| formula | space group | system | theory | remark | result |
|---|---|---|---|---|---|
| Rb$_2$CaThO$_4$ | P2/m, no. 10 | +1.2% biaxial strain parallel to (010) | DFT-HSE06 | - | computed minimum vertical band gap 4.667 eV |
| MgZnCd$_2$Te$_3$Se | Cm, no. 8 | - | DFT-HSE06 | - | computed band-gap energy 1.6 eV |
| BaSrO$_4$ | Pmmn, no. 59 | superlattice period 2 + 2 | DFT-r2SCAN | - | V/N 17 A^3/atom |
| Rb$_2$NaP | P6$_3$/mmc, no. 194 | - | DFT-PBEsol | without LO-TO splitting | ω$_{max}$(Γ) 172 cm^-1 |